| Compound | System | Theory | Remark | Result |
|---|---|---|---|---|
| pseudomorphic Si0.5Ge0.5 on Si(001) | Ge atom (bonded to 2 Ge at 2.46 Å and 1 Si at 2.46 Å; 2.0 Å from the defect's centre; 6.5 Å into the Si0.5Ge0.5 from the interface) at a Ge vacancy (charge -1; spin moment 1 μB; 7.8 Å into the Si0.5Ge0.5 from the interface) in a stack | HSE06 ΔSCF | atoms' shifts narrowly missed their lab check; one small model of the interface; the mean of any spin-split line | Ge 2p CLS vs. the mean BE in the defect-free Si0.5Ge0.5 interior -0.76 eV |
| GeO2 on Ge(001) | Ge atom (bonded to 3 O at 1.76 Å and 1 Ge at 2.42 Å; 0.3 Å into the amorphous GeO2 from the interface) in a stack | HSE06 ΔSCF | atoms' shifts narrowly missed their lab check; one small model of the interface; includes this model's interface dipole | EB − ⟨EB⟩ for Ge 2p (average taken inside the Ge layer) 1.34 eV |